crystal, symmetry, method, result
RbAlSiTe4, C2/c, r2SCAN+rVV10, volume 40.4 Å^3/atom
SnMgTh, I4/mmm, DFT (r2SCAN), volume 27.2 Å^3/atom
LiGe₂P₃, Imm2, HSE06+D3, net magnetic moment μ 0.00 Bohr magnetons per atom
WCaAs₂, P6₃/mmc, hybrid DFT (HSE06), calculated electronic band gap 0.35 eV